Simulation summary

rev-vdW-DF2//r²SCAN+rVV10 gives the etch step HBr(g) → Br (on 1 Zn) + H (on 1 O) (HBr splitting its H-Br bond, starting over Zn and O) on pristine (10-10) facet of hexagonal wurtzite ZnO (cell area 1.34 nm²) (remark: not checked against measurements) an energy of reaction (infinitely separated reactants to product) of -2.06 eV and an energy of the same dissociation (from the separated reactants to its lowest product found, which may be bonded otherwise than in the equation) of -2.21 eV.
RPBE//rev-vdW-DF2 predicts that the reaction between adsorbed Al(CH3CH(CH2)CH3)2 and adsorbed Ta(CH3)3Cl2 yielding Al(CH3CH(CH2)CH3)2Cl and Ta(CH3)3Cl adsorbates on aluminum-terminated Al3Ta(110) (remark: this method puts whole depositions too far uphill; an adsorbed state has a lower form, perhaps behind a barrier; a pose with a barely broken bond is lower) has a reaction energy E_rxn, non-interacting separate adsorbates of -1.32 eV.
rev-vdW-DF2 predicts that the reaction Ru(CH2CHCHCH2)(PhEt)* + O* → Ru(CH2CHCHCH2)* + cyclo[C(CH2CH3)CH(O)CHCHCHCH]* on Ru(10-15) (PhEt: ethylbenzene) (remark: this method puts whole depositions too far uphill) has a reaction energy E_rxn, non-interacting separate adsorbates of -0.15 eV.
rev-vdW-DF2 gives dissociation of adsorbed CH2N into HCN* and H* on Si-terminated NbSi2(10-12) (remark: not checked against measurements; the surface itself rearranges) a reaction energy E_rxn, non-interacting separate adsorbates of 0.07 eV.